Simulation summary

| crystal | symmetry | system | theory | result |
|---|---|---|---|---|
| hexagonal TiOF2 | P6mm, No. 183 | element: K | r²SCAN+U | mean voltage of filling it with K 2.40 V |
| W2MnFe | P4/mmm | - | DFT-r2SCAN | calculated band gap 0.0 eV |